DFT results

Compound & Symmetry & System & Method & Remark & Result & experiment \\
\hline
orthorhombic YFeO$_3$ & - & - & HSE06 & - & calculated smallest direct band-gap energy E$_g$,dir 3.63 eV & band gap 2.6 eV (n-type) \\
Ti4Mn6GeSi & P-3m1 & j: 0.92, double counting: fixed, bands: pbesol, kelvin: 600 & PBEsol+DMFT at 600 K with J = 0.92 eV and a fixed double counting & - & minimum of the magnetic-ion character at the VBM and at the CBM (DMFT, 0 if gapless or if the gap is set by a wide band) 0.00 % & - \\
Mo1 N4 Sc2 & #160 & - & r2SCAN & - & mass per unit volume 5.41 g/cc; cohesion energy 5.95 eV atom⁻¹ & - \\
Mn1 Pr2 Te5 Tl1 & #59 & - & r2SCAN & 4f moments left out & largest site-resolved magnetic moment 4.32 μB; μ$_{0M}$ 0.00 T; absolute value of the spin polarization at E$_F$ 0.00 %; E(lowest non-FM order) − E(FM) -59 meV per magnetic atom & - \\
Al1 Mo1 O4 & #65 & - & r2SCAN & - & bulk modulus B 245 GPa & - \\
O6 Sc3 Y1 & #146 & - & r2SCAN & - & average volume per atom 12.3 Å3/atom & - \\
MgCdGe2P4 & I-4 & - & HSE06 & - & net magnetization 0.00 μ_B/atom & - \\
Mn1 Ni2 & #139 & - & r2SCAN & - & G 84 GPa; Young's modulus 216 GPa & - \\
YGe3N3 & P1 & - & r2SCAN & - & E$_f$ -0.56 eV atom⁻¹ & - \\
Ga2 Mo1 O5 & #58 & - & r2SCAN & - & E$_f$ -2.00 eV atom⁻¹ & - \\
Sb4 Sn3 & #215 & - & r2SCAN+rVV10 & - & E$_f$ 0.04 eV atom⁻¹ & - \\
ZrWN2 & P21/m & (111) surface & r2SCAN & - & electron work function 2.72 eV & - \\